Calculated properties

LaHf2Rh2 in I4/mmm | DFT (r2SCAN) (remark: metallic, and in good metals electrons carry most of the heat) | Pugh's ratio B/G: 4.06 | P-wave velocity VP: 3.80 km/s | transverse sound velocity: 1.64 km/s | Debye-averaged speed of sound: 1.85 km/s | Debye temperature θD: 196 K | minimum lattice thermal conductivity: 0.50 W/(m·K)
CaFe2Si2 in I4/mmm | DFT (r2SCAN) (remark: metallic, and in good metals electrons carry most of the heat) | Pugh's ratio B/G: 1.39 | P-wave velocity VP: 6.47 km/s | transverse sound velocity: 3.92 km/s | Debye-averaged speed of sound: 4.33 km/s | Debye temperature θD: 514 K | minimum lattice thermal conductivity: 1.3 W/(m·K)
Ba4Mn3O10 in Cmce | r²SCAN+U | Pugh's ratio B/G: 1.96 | P-wave velocity VP: 5.54 km/s | transverse sound velocity: 3.05 km/s | Debye-averaged speed of sound: 3.40 km/s | Debye temperature θD: 419 K | minimum lattice thermal conductivity: 1.1 W/(m·K)
Pt5Sb in Cmmm | DFT (r2SCAN) (remark: metallic, and in good metals electrons carry most of the heat) | Pugh's ratio B/G: 6.70 | P-wave velocity VP: 3.80 km/s | transverse sound velocity: 1.34 km/s | Debye-averaged speed of sound: 1.52 km/s | Debye temperature θD: 179 K | minimum lattice thermal conductivity: 0.56 W/(m·K)
Ag3PtRh3O8 in C2/m | DFT (r2SCAN) | Pugh's ratio B/G: 4.40 | P-wave velocity VP: 4.79 km/s | transverse sound velocity: 2.00 km/s | Debye-averaged speed of sound: 2.26 km/s | Debye temperature θD: 282 K | minimum lattice thermal conductivity: 0.86 W/(m·K)
CaBiMn2O6 in Pmn2_1 | r²SCAN+U (remark: metallic, and in good metals electrons carry most of the heat) | Pugh's ratio B/G: 2.72 | P-wave velocity VP: 6.20 km/s | transverse sound velocity: 3.08 km/s | Debye-averaged speed of sound: 3.46 km/s | Debye temperature θD: 460 K | minimum lattice thermal conductivity: 1.4 W/(m·K)
CoSbSe in Pmn2_1 | DFT (r2SCAN) | Pugh's ratio B/G: 1.42 | P-wave velocity VP: 5.25 km/s | transverse sound velocity: 3.16 km/s | Debye-averaged speed of sound: 3.50 km/s | Debye temperature θD: 393 K | minimum lattice thermal conductivity: 0.92 W/(m·K)
Pd6CuIn5 in Immm | DFT (r2SCAN) (remark: metallic, and in good metals electrons carry most of the heat) | Pugh's ratio B/G: 4.45 | P-wave velocity VP: 4.11 km/s | transverse sound velocity: 1.71 km/s | Debye-averaged speed of sound: 1.94 km/s | Debye temperature θD: 225 K | minimum lattice thermal conductivity: 0.64 W/(m·K)
MgCu4P2 in R-3m | DFT (r2SCAN) (remark: metallic, and in good metals electrons carry most of the heat) | Pugh's ratio B/G: 5.77 | P-wave velocity VP: 4.71 km/s | transverse sound velocity: 1.77 km/s | Debye-averaged speed of sound: 2.01 km/s | Debye temperature θD: 250 K | minimum lattice thermal conductivity: 0.80 W/(m·K)
Ba5Pd2Sn in I4/mcm | DFT (r2SCAN) (remark: metallic, and in good metals electrons carry most of the heat) | Pugh's ratio B/G: 2.44 | P-wave velocity VP: 2.63 km/s | transverse sound velocity: 1.35 km/s | Debye-averaged speed of sound: 1.52 km/s | Debye temperature θD: 134 K | minimum lattice thermal conductivity: 0.26 W/(m·K)
Mg2TaNb2O8 in P-1 | DFT (r2SCAN) | Pugh's ratio B/G: 2.01 | P-wave velocity VP: 6.90 km/s | transverse sound velocity: 3.77 km/s | Debye-averaged speed of sound: 4.21 km/s | Debye temperature θD: 559 K | minimum lattice thermal conductivity: 1.6 W/(m·K)
Ti5TaSb2 in P-4m2 | DFT (r2SCAN) (remark: metallic, and in good metals electrons carry most of the heat) | Pugh's ratio B/G: 2.12 | P-wave velocity VP: 5.26 km/s | transverse sound velocity: 2.83 km/s | Debye-averaged speed of sound: 3.16 km/s | Debye temperature θD: 360 K | minimum lattice thermal conductivity: 0.89 W/(m·K)